p(2×1)-O/W(110) (0.5 ML, threefold hollow), surface W atom (bonded to 2 O and 10 W, and to In of the adsorbate; 1.2 Å below the adsorbate-free surface's top heavy atom) beside the adsorbed product of the step InMe3 → InMe2* + Me*, at a coverage of 0.88/nm² by RPBE ΔSCF on r²SCAN+rVV10 geometries (remark: its lab check passed, but had no case like this; the product may have lower forms) -> binding energy of the W 4f7/2 photoemission line (zero at the Fermi level, calibrated using one measured line) 31.68 eV, W 4f7/2 chemical shift referenced to the substrate's own W 4f7/2 line 0.29 eV